Relaxed structures from a DFT study of Ge on B's site at the As core of the 90° Shockley partial in BAs (F-43m)

They can include metastable forms and reference structures, such as a clean host or a free molecule. Learned potentials proposed many of the starting structures, and made any amorphous part.

The defect in the dipole's cell (As288B287Ge, charge -2, net moment 1 μB), relaxed in r2SCAN:
576
Lattice="16.5858 -16.6472 0.0114 18.557 16.6472 -0.0169 0 0 13.5337" pbc="T T T"
As 17.336 -14.208 0.028
B 19.245 -13.493 0.026
As 13.273 -11.468 0.015
As 19.155 -11.422 0.017
B 15.229 -10.751 0.018
B 21.071 -10.698 0.011
As 9.276 -8.691 0.014
As 15.198 -8.667 0.014
As 21.044 -8.644 0.008
B 17.158 -7.97 0.013
As 17.178 -5.893 0.013
As 22.995 -5.906 0.001
B 7.259 -5.171 0.009
B 13.261 -5.182 0.009
B 19.141 -5.201 0.011
B 24.938 -5.249 0.009
As 24.988 -3.198 0.021
As 30.674 -3.249 0.009
As 7.195 -3.078 0.003
As 13.339 -3.094 0.01
As 19.221 -3.127 0.014
B 3.225 -2.427 0.027
B 15.352 -2.42 0.012
B 21.186 -2.437 0.011
As 21.329 -0.357 0.026
As 32.369 -0.389 0.004
As 15.563 -0.344 0.025
B 17.545 0.348 0.012
B 23.291 0.327 0.019
B 1.02 0.353 0.046
As 29.967 2.314 0.008
As 17.778 2.421 0.012
As 23.67 2.395 0.006
As 6.493 2.492 0.006
As 12.058 2.553 0.023
B 19.764 3.12 0.013
B 25.736 3.086 0.045
B 31.916 3.098 0.005
B 13.995 3.175 0.009
As 14.073 5.224 0.005
As 19.878 5.195 0.008
As 25.804 5.174 0.029
B 27.82 5.828 0.005
B 16.017 5.899 0.005
B 21.859 5.884 0.011
As 16.055 7.958 0.004
As 21.899 7.968 0.006
B 12.197 8.635 0.002
B 17.995 8.658 0.003
B 23.869 8.663 0.007
As 12.196 10.67 0.009
As 17.983 10.728 0.002
As 23.859 10.756 0.002
B 14.123 11.357 0.002
B 19.92 11.433 0.003
As 19.85 13.508 0.005
B 15.965 14.169 0.002
B 26.934 -2.607 0.07
As 3.009 -0.336 0.074
B 6.748 0.396 0.078
B 11.599 0.57 0.298
As 27.254 -0.616 0.353
B 9.949 0.566 0.993
As 9.324 2.543 1.525
B 10.281 -5.129 1.649
As 10.305 -3.01 1.59
B 7.363 5.975 1.641
As 14.407 -14.229 1.711
B 16.333 -13.507 1.714
As 16.235 -11.435 1.708
As 22.042 -11.392 1.693
B 12.249 -10.799 1.706
B 18.171 -10.732 1.707
As 12.232 -8.685 1.698
As 18.137 -8.66 1.703
As 23.934 -8.641 1.675
B 8.287 -7.967 1.708
B 14.208 -7.977 1.706
B 20.079 -7.959 1.7
B 25.877 -7.994 1.689
As 25.882 -5.965 1.696
As 14.227 -5.882 1.707
As 20.098 -5.895 1.701
As 8.291 -5.841 1.696
B 27.822 -5.332 1.729
B 16.21 -5.199 1.707
B 22.047 -5.211 1.694
As 4.252 -3.1 1.72
As 16.29 -3.118 1.712
As 22.117 -3.145 1.698
B 29.734 -2.582 1.705
B 24.069 -2.482 1.704
B 6.207 -2.363 1.731
B 12.385 -2.357 1.684
B 18.277 -2.428 1.708
As 29.548 -0.546 1.661
As 18.443 -0.351 1.719
As 24.21 -0.401 1.688
B 20.417 0.346 1.715
B 33.263 0.335 1.7
B 14.686 0.36 1.728
As 26.717 2.296 1.726
As 14.891 2.436 1.703
As 20.708 2.416 1.709
As 3.645 2.457 1.71
B 28.863 2.946 1.695
B 16.851 3.123 1.705
B 22.738 3.096 1.716
B 5.52 3.199 1.689
B 11.174 3.308 1.683
As 28.82 5.093 1.692
As 16.958 5.194 1.698
As 22.835 5.183 1.707
As 11.202 5.312 1.689
B 13.141 5.933 1.693
B 18.919 5.892 1.699
B 24.834 5.865 1.724
As 13.163 7.967 1.695
As 18.964 7.967 1.696
As 24.865 7.971 1.706
B 15.096 8.647 1.697
B 20.921 8.667 1.697
As 15.086 10.698 1.699
As 20.913 10.749 1.696
B 17.004 11.415 1.695
B 22.867 11.461 1.696
As 16.938 13.483 1.693
B 18.847 14.198 1.696
As 18.642 16.29 1.705
As 27.831 -3.312 1.756
As 12.723 -0.286 1.768
B 26.19 0.252 1.843
B 3.98 0.378 1.775
As 6.044 -0.263 1.871
As 9.844 -0.238 3.028
B 8.348 3.283 3.248
B 9.406 -2.3 3.291
As 8.33 5.305 3.311
As 17.335 -14.207 3.408
B 19.243 -13.49 3.409
As 13.283 -11.459 3.397
As 19.152 -11.424 3.399
B 15.236 -10.748 3.399
B 21.072 -10.716 3.391
As 9.277 -8.692 3.394
As 15.203 -8.666 3.396
As 21.04 -8.659 3.389
B 11.248 -7.962 3.385
B 17.161 -7.971 3.395
B 22.971 -7.972 3.374
As 17.182 -5.895 3.395
As 22.979 -5.931 3.384
As 11.257 -5.842 3.369
B 24.92 -5.3 3.382
B 13.251 -5.166 3.399
B 19.143 -5.201 3.393
B 7.311 -5.111 3.397
As 24.941 -3.275 3.388
As 30.663 -3.218 3.408
As 13.307 -3.069 3.409
As 19.225 -3.129 3.394
As 7.302 -2.973 3.393
B 26.856 -2.605 3.441
B 3.208 -2.429 3.403
B 15.335 -2.412 3.408
B 21.189 -2.441 3.391
As 21.35 -0.365 3.391
As 32.348 -0.382 3.383
As 2.984 -0.338 3.421
As 15.534 -0.337 3.45
B 17.531 0.35 3.426
B 23.315 0.293 3.384
B 30.363 0.292 3.366
B 1.011 0.355 3.403
B 11.785 0.394 3.443
As 17.778 2.423 3.4
As 23.701 2.36 3.414
As 29.983 2.358 3.377
As 12.02 2.481 3.371
As 6.47 2.561 3.396
B 25.804 3.002 3.439
B 13.969 3.138 3.39
B 19.765 3.122 3.398
B 31.932 3.109 3.38
As 25.833 5.125 3.416
As 14.06 5.202 3.384
As 19.88 5.199 3.392
B 27.834 5.827 3.389
B 16.008 5.886 3.389
B 21.863 5.89 3.393
B 10.25 5.973 3.373
As 16.05 7.948 3.386
As 10.254 7.997 3.381
As 21.908 7.979 3.388
B 12.201 8.632 3.39
B 17.99 8.654 3.387
B 23.884 8.687 3.39
As 12.201 10.661 3.4
As 17.98 10.725 3.385
As 23.886 10.793 3.385
B 14.118 11.375 3.394
B 19.914 11.43 3.385
As 19.841 13.504 3.385
B 15.962 14.176 3.386
As 26.608 -0.593 3.64
B 6.931 0.566 3.695
B 8.573 0.561 4.403
As 9.187 2.526 4.926
As 10.292 -3.01 5.041
As 24.267 -0.53 4.992
B 7.37 5.961 5.029
As 14.401 -14.228 5.098
B 16.33 -13.511 5.1
As 16.233 -11.437 5.094
As 22.038 -11.384 5.091
B 12.278 -10.76 5.088
B 18.169 -10.735 5.092
As 12.251 -8.664 5.079
As 18.134 -8.664 5.088
As 23.938 -8.646 5.062
B 8.287 -7.973 5.087
B 14.219 -7.966 5.086
B 20.074 -7.967 5.083
B 25.875 -7.981 5.08
As 25.878 -5.951 5.086
As 14.238 -5.879 5.085
As 20.091 -5.906 5.084
As 8.291 -5.849 5.084
B 27.82 -5.312 5.095
B 16.219 -5.197 5.087
B 22.034 -5.23 5.077
B 10.275 -5.131 5.066
As 27.811 -3.282 5.107
As 22.095 -3.177 5.08
As 4.231 -3.116 5.086
As 16.304 -3.12 5.089
B 24.035 -2.551 5.072
B 29.679 -2.512 5.081
B 6.165 -2.367 5.083
B 12.335 -2.352 5.122
B 18.291 -2.427 5.087
As 18.481 -0.352 5.097
As 29.523 -0.415 5.062
B 20.458 0.345 5.085
B 33.266 0.338 5.082
B 3.858 0.374 5.124
As 26.98 2.333 5.112
As 14.873 2.436 5.093
As 20.716 2.417 5.085
As 3.64 2.463 5.091
B 16.843 3.119 5.087
B 22.735 3.098 5.083
B 28.955 3.069 5.086
B 5.522 3.218 5.092
B 11.124 3.179 5.059
As 11.173 5.239 5.061
As 16.955 5.192 5.081
As 22.837 5.182 5.081
As 28.876 5.158 5.078
B 13.121 5.894 5.075
B 18.916 5.891 5.08
B 24.838 5.859 5.084
As 13.153 7.939 5.075
As 18.962 7.965 5.078
As 24.867 7.967 5.078
B 15.09 8.633 5.076
B 20.918 8.664 5.078
As 15.085 10.687 5.076
As 20.908 10.743 5.075
B 17.004 11.414 5.076
B 22.858 11.453 5.073
As 16.941 13.486 5.076
B 18.854 14.199 5.079
As 18.661 16.293 5.084
As 5.807 -0.284 5.173
As 12.488 -0.261 5.245
B 27.554 0.292 5.169
B 14.562 0.368 5.151
As 8.679 -0.265 6.405
B 9.139 -2.329 6.665
B 23.421 0.3 6.736
As 23.726 2.368 6.746
B 8.345 3.262 6.66
As 8.321 5.289 6.716
B 10.247 5.953 6.75
As 17.335 -14.207 6.796
B 19.244 -13.494 6.794
As 13.283 -11.456 6.785
As 19.154 -11.423 6.785
B 15.236 -10.745 6.787
B 21.07 -10.7 6.779
As 9.28 -8.69 6.781
As 15.202 -8.662 6.782
As 21.042 -8.647 6.775
B 11.254 -7.972 6.768
B 17.161 -7.967 6.781
B 22.976 -7.96 6.758
As 11.271 -5.862 6.751
As 17.182 -5.891 6.781
As 22.989 -5.914 6.768
B 24.931 -5.263 6.779
B 7.259 -5.17 6.775
B 13.263 -5.18 6.776
B 19.145 -5.199 6.778
As 24.968 -3.221 6.778
As 30.659 -3.222 6.76
As 7.195 -3.077 6.77
As 13.341 -3.093 6.778
As 19.229 -3.126 6.78
B 26.904 -2.605 6.803
B 3.226 -2.425 6.793
B 15.354 -2.419 6.779
B 21.199 -2.439 6.773
As 21.404 -0.366 6.752
As 32.361 -0.381 6.774
As 3.011 -0.335 6.838
As 15.564 -0.344 6.792
B 17.546 0.348 6.777
B 30.401 0.282 6.76
B 1.021 0.354 6.811
B 6.749 0.396 6.845
As 17.779 2.421 6.776
As 29.99 2.352 6.785
As 6.492 2.492 6.774
As 12.057 2.554 6.791
B 25.811 3.012 6.761
B 19.765 3.12 6.772
B 31.934 3.112 6.782
B 13.992 3.175 6.776
As 25.837 5.132 6.759
As 14.072 5.223 6.772
As 19.878 5.195 6.771
B 27.836 5.831 6.766
B 16.016 5.899 6.771
B 21.859 5.884 6.768
As 10.252 7.985 6.755
As 16.055 7.956 6.769
As 21.9 7.968 6.768
B 12.2 8.625 6.762
B 17.994 8.66 6.769
B 23.868 8.668 6.765
As 12.199 10.655 6.765
As 17.984 10.729 6.768
As 23.859 10.759 6.764
B 14.116 11.371 6.756
B 19.92 11.434 6.769
As 19.852 13.509 6.771
B 15.959 14.175 6.762
As 27.107 -0.59 6.92
B 11.598 0.57 7.066
B 9.948 0.566 7.761
As 9.323 2.543 8.293
As 23.934 -8.64 8.444
B 10.281 -5.128 8.415
As 10.305 -3.009 8.357
As 29.517 -0.549 8.422
B 20.453 0.345 8.447
B 22.747 3.093 8.446
B 24.836 5.868 8.446
B 7.363 5.976 8.41
As 24.866 7.972 8.45
As 14.408 -14.23 8.485
B 16.333 -13.506 8.486
As 16.236 -11.434 8.478
As 22.042 -11.391 8.461
B 12.25 -10.798 8.476
B 18.172 -10.731 8.476
As 12.233 -8.684 8.467
As 18.139 -8.659 8.472
B 8.287 -7.966 8.47
B 14.209 -7.976 8.474
B 20.081 -7.956 8.468
B 25.874 -7.991 8.461
As 25.88 -5.959 8.467
As 14.229 -5.881 8.474
As 20.103 -5.891 8.469
As 8.292 -5.841 8.461
B 27.827 -5.352 8.472
B 16.212 -5.197 8.474
B 22.053 -5.206 8.463
As 27.837 -3.345 8.474
As 4.251 -3.1 8.486
As 16.294 -3.117 8.478
As 22.129 -3.138 8.466
B 29.726 -2.587 8.46
B 24.084 -2.474 8.468
B 6.206 -2.363 8.497
B 12.385 -2.357 8.451
B 18.283 -2.427 8.472
As 18.463 -0.352 8.469
As 24.261 -0.401 8.462
As 12.723 -0.286 8.535
B 26.21 0.262 8.477
B 33.267 0.334 8.464
B 3.98 0.378 8.541
B 14.686 0.361 8.494
As 26.719 2.305 8.485
As 14.891 2.437 8.469
As 20.719 2.416 8.456
As 3.645 2.457 8.478
B 28.864 2.946 8.473
B 16.851 3.124 8.469
B 5.52 3.2 8.457
B 11.173 3.308 8.451
As 28.823 5.094 8.462
As 16.958 5.195 8.463
As 22.839 5.181 8.453
As 11.201 5.312 8.457
B 13.141 5.933 8.46
B 18.919 5.892 8.462
As 13.163 7.967 8.461
As 18.964 7.967 8.461
B 15.096 8.648 8.456
B 20.921 8.667 8.46
As 15.085 10.698 8.453
As 20.913 10.749 8.461
B 17.004 11.415 8.457
B 22.867 11.461 8.46
As 16.937 13.483 8.455
B 18.846 14.198 8.458
As 18.643 16.29 8.466
As 6.044 -0.263 8.638
As 9.844 -0.238 9.795
As 27.262 -0.61 9.992
B 8.348 3.283 10.016
B 22.979 -7.957 10.143
As 11.256 -5.842 10.136
B 9.406 -2.3 10.058
As 21.348 -0.355 10.142
As 32.357 -0.389 10.149
B 30.387 0.243 10.144
B 23.312 0.328 10.126
As 12.021 2.481 10.138
B 25.736 3.092 10.149
As 25.805 5.177 10.145
As 8.33 5.305 10.079
B 27.822 5.828 10.149
B 21.865 5.888 10.148
B 10.25 5.974 10.141
As 10.254 7.999 10.149
As 21.908 7.978 10.149
B 23.884 8.681 10.148
As 23.886 10.79 10.148
B 14.124 11.362 10.148
B 15.967 14.171 10.147
As 17.336 -14.207 10.177
B 19.245 -13.489 10.177
As 13.274 -11.471 10.166
As 19.155 -11.421 10.167
B 15.23 -10.753 10.168
B 21.075 -10.71 10.159
As 9.275 -8.69 10.161
As 15.2 -8.67 10.164
As 21.046 -8.651 10.157
B 11.245 -7.963 10.152
B 17.16 -7.971 10.163
As 17.182 -5.894 10.162
As 22.994 -5.909 10.153
B 24.936 -5.253 10.158
B 13.25 -5.166 10.166
B 19.145 -5.198 10.16
B 7.31 -5.111 10.163
As 24.988 -3.203 10.157
As 30.675 -3.242 10.16
As 13.307 -3.069 10.175
As 19.23 -3.126 10.16
As 7.302 -2.974 10.16
B 26.927 -2.612 10.153
B 3.207 -2.431 10.17
B 15.336 -2.412 10.173
B 21.196 -2.434 10.155
As 2.984 -0.338 10.186
As 15.54 -0.337 10.21
B 17.542 0.35 10.181
B 1.01 0.353 10.168
B 11.785 0.394 10.21
As 29.964 2.312 10.155
As 17.782 2.423 10.161
As 23.675 2.396 10.162
As 6.47 2.561 10.163
B 13.97 3.14 10.157
B 19.77 3.119 10.153
B 31.915 3.095 10.155
As 14.061 5.205 10.152
As 19.882 5.198 10.152
B 16.009 5.887 10.154
As 16.049 7.95 10.151
B 12.201 8.635 10.156
B 17.99 8.654 10.152
As 12.201 10.665 10.162
As 17.978 10.724 10.15
B 19.914 11.429 10.151
As 19.839 13.503 10.15
B 6.93 0.566 10.463
B 8.572 0.561 11.17
As 9.188 2.526 11.693
As 12.239 -8.677 11.845
As 23.94 -8.641 11.829
B 20.077 -7.962 11.85
B 25.876 -7.974 11.846
B 22.042 -5.217 11.846
B 10.274 -5.131 11.833
As 10.292 -3.01 11.808
B 6.164 -2.368 11.85
As 24.064 -0.456 11.847
As 29.549 -0.533 11.84
B 20.447 0.349 11.849
B 33.273 0.329 11.848
B 22.714 3.112 11.849
B 11.125 3.179 11.825
As 28.841 5.125 11.844
As 11.174 5.239 11.827
As 16.957 5.193 11.847
As 22.827 5.192 11.848
B 13.12 5.898 11.843
B 18.92 5.888 11.846
B 7.371 5.964 11.795
As 13.151 7.946 11.845
As 18.963 7.963 11.844
As 24.861 7.974 11.845
B 15.091 8.632 11.843
B 20.92 8.66 11.844
As 15.085 10.684 11.842
As 20.908 10.741 11.842
B 17.004 11.411 11.843
B 22.859 11.447 11.84
As 16.941 13.482 11.842
B 18.852 14.197 11.846
As 14.398 -14.237 11.865
B 16.327 -13.513 11.867
As 16.232 -11.439 11.861
As 22.04 -11.383 11.858
B 12.259 -10.783 11.854
B 18.169 -10.734 11.859
As 18.136 -8.662 11.855
B 8.284 -7.972 11.854
B 14.212 -7.975 11.853
As 14.233 -5.884 11.851
As 20.095 -5.899 11.851
As 25.884 -5.94 11.852
As 8.29 -5.849 11.851
B 27.823 -5.303 11.864
B 16.215 -5.2 11.853
As 27.842 -3.273 11.872
As 22.106 -3.16 11.851
As 4.231 -3.119 11.853
As 16.301 -3.122 11.855
B 29.747 -2.569 11.852
B 24.056 -2.511 11.854
B 12.336 -2.352 11.888
B 18.288 -2.427 11.852
As 18.475 -0.351 11.859
As 5.806 -0.284 11.941
Ge 26.315 0.22 11.924
B 3.856 0.373 11.892
B 14.567 0.368 11.915
As 14.876 2.436 11.858
As 20.704 2.421 11.851
As 3.641 2.463 11.858
As 26.777 2.529 11.864
B 28.903 2.998 11.85
B 16.847 3.119 11.851
B 5.523 3.219 11.859
B 24.825 5.873 11.851
As 18.663 16.291 11.852
As 12.49 -0.261 12.01
As 8.678 -0.265 13.172
B 9.138 -2.329 13.432
B 8.346 3.262 13.427
B 11.25 -7.975 13.535
B 22.979 -7.955 13.524
As 11.269 -5.864 13.517
B 30.411 0.247 13.523
As 8.322 5.29 13.481
B 10.248 5.953 13.515
As 10.253 7.985 13.519
